DFT results

Crystal & Space group & Case & Functional & Remark & Result \\
\hline
Ti4AlC2S & P-6m2 & neutral Ti vacancy (site 1 of 2), 32-atom cell & rev-vdW-DF2 & - & DOS near E$_F$ (about ±0.4 eV) 0.399 states/eV per atom \\
(11$\bar{2}$0) CuZnOS surface & P3m1, trigonal & d$_{slab}$ = 6.6 Å & DFT-LDA & - & surface energy σ 0.92 J m⁻² \\
Ta$_7$BiGa$_4$C$_4$ & P$\bar{6}$m2, hexagonal & intermediate pair & TM & - & DOS near E$_F$ (about ±0.4 eV) 0.385 states/eV per atom \\
InCuGa$_2$O$_4$ & P$\bar{1}$, triclinic & S$_\text{O}$ center (site 2 of 4), 1/16 substitution & DFT (PBEsol) & doubtful: it relaxed to a cell whose proportions differ from the given one's by over 8% & energy of substitution 2.10 eV \\
MgNi & P6$_3$/mmc, hexagonal & neutral v$_\text{Ni}$ center, 36 atoms/cell & r2SCAN+rVV10 & - & DOS near E$_F$ (about ±0.4 eV) 0.691 states/eV per atom \\
CuSnBiSe$_3$ & P2$_1$/m, monoclinic & neutral Cu$_\text{Sn}$ center, 24 atoms/cell & r2SCAN meta-GGA & - & mean outward NN displacement Δr around the defect -0.006 angstrom; maximum host-atom displacement Δr$_{max}$ 0.333 angstrom \\
Fr$_3$FeF$_6$ & Fm$\bar{3}$m, cubic & Zn$_\text{Fe}$ center, 1/4 substitution & r2SCAN meta-GGA & doubtful: the moment doesn't fit the electron count, so bands are partly filled on this k-mesh & total magnetization of the cell 14.63 Bohr magnetons; maximum atom-resolved spin moment 4.010 Bohr magnetons \\
OsGa2 & Fddd & - & r2SCAN meta-GGA & - & a-axis lattice constant 4.718 angstrom; lattice constant b 8.257 angstrom; cell length c 8.705 angstrom \\
BeCd$_4$SSe$_4$ & R3m, rhombohedral & neutral v$_\text{Se}$ center (site 3 of 4), 40 atoms/cell & HSE06 hybrid DFT & - & calculated maximum bandgap in the neighbourhood of the Fermi energy 1.839 eV; calculated occupied-unoccupied gap 1.839 eV \\
Ag$_5$Cu$_4$ & I4/mmm, tetragonal & Ni$_\text{Cu}$ center (8-fold site), 6.25% Ni doping & r2SCAN meta-GGA & - & DOS near E$_F$ (about ±0.4 eV) 0.318 states/eV per atom \\
Ca2ZnGa6 & C2/m & (110) surface, 10.1 Å film & HSE06 hybrid DFT & - & DOS near E$_F$ (about ±0.2 eV) 0.290 states/eV per atom \\
Hf$_3$Ge & P1, triclinic & neutral v$_\text{Hf}$ center (next to 3 Ge and 10 Hf), Hf-rich limit, 32-atom supercell & r2SCAN+SOC & doubtful: it includes the strain energy of another functional's geometry & ΔE$_f$ 3.13 eV \\
(110) Bi$_2$Si$_2$O$_7$ surface & C2/m, monoclinic & d$_{slab}$ = 16.7 Å & DFT (PBEsol) & - & ionization potential 6.24 eV \\
Bi2O2Te & I4/mmm & Rh substituting for Bi, 1 in 10 & MACE-MPA-0 (machine-learned potential) & - & energy of substitution 1.28 eV \\
TaNb$_7$N$_4$ & P3m1, trigonal & - & DFT (PBEsol) & - & DOS near E$_F$ (about ±0.4 eV) 0.405 states/eV per atom \\
AlB2-type ScB$_2$ & P6/mmm, hexagonal & - & r2SCAN+SOC & - & DOS near E$_F$ (about ±0.4 eV) 0.273 states/eV per atom \\
(110) Sc$_2$Cu$_2$Sn surface & Cmmm, orthorhombic & d$_{slab}$ = 7.9 Å & HSE06 hybrid DFT & doubtful: it includes the strain energy of another functional's geometry & surface energy σ 1.48 J m⁻² \\
(010) BaMgO$_2$ surface & Pnma, orthorhombic & d$_{slab}$ = 8.7 Å & BEEF-vdW & doubtful: it includes the strain energy of another functional's geometry & surface energy σ 1.19 J m⁻² \\
(001) beta-LiAlH$_4$ surface & - & d$_{slab}$ = 7.8 Å & DFT (PBEsol) & - & surface energy σ 0.24 J m⁻² \\
BaPdAsO$_5$ & C2/c, monoclinic & - & MN12-SX & - & calculated maximum bandgap in the neighbourhood of the Fermi energy 1.905 eV; calculated occupied-unoccupied gap 0.065 eV \\
Hf$_4$TiS$_4$Se$_6$ & P3m1, trigonal & neutral v$_\text{Hf}$ center (site 4 of 4), 45-site supercell, all Δμ = 0 relative to the elemental phases & SevenNet-l3i5+D3(BJ) (machine-learned potential) & - & ΔE$_f$ 7.59 eV \\
(100) AgCd$_2$AlO$_4$ surface & I$\bar{4}$2m, tetragonal & d$_{slab}$ = 7.6 Å & r2SCAN+rVV10 & - & electron affinity 6.13 eV \\
(11$\bar{2}$0) MgSc$_4$PdCu$_2$ surface & R$\bar{3}$m, rhombohedral & d$_{slab}$ = 7.0 Å & DFT (PBEsol) & - & work function φ 3.67 eV \\
Sr$_2$PtNi$_3$Sb$_4$ & P$\bar{4}$m2, tetragonal & neutral Sb$_\text{Ni}$ center (5-fold site), 30 atoms/cell & MVS & - & DOS near E$_F$ (about ±0.4 eV) 0.448 states/eV per atom \\